hybrid DFT (HSE06) gives the (0 1 0) InGa2PSb2 surface in Cm, No. 8 (d_slab = 6.4 Å) a surface energy per unit area of 0.5 J m⁻². HISS predicts that the (1 0 1) scheelite-type LuVO4 surface in I41/a, No. 88 (d_slab = 4.5 Å) (remark: doubtful: it includes the strain energy of another functional's geometry) has a surface energy per unit area of 0.7 J m⁻².